cassiterite (tin dioxide), Hg atom occupying a Sn lattice site (Hg_Sn), charge 0, spin 1, about D2h symmetry, nucleus: Sn with 6 O at 2.06 to 2.07 Å, 5.73 Å from the atom with the most spin, mean of 8 alike by r2SCAN on HSE06 geometries (remark: the isotropic part lacks core polarization) => ¹¹⁹Sn isotropic hyperfine parameter 7.06 MHz, axial component b of the tin-119 hyperfine tensor (A∥ = A_iso + 2b) -0.18 MHz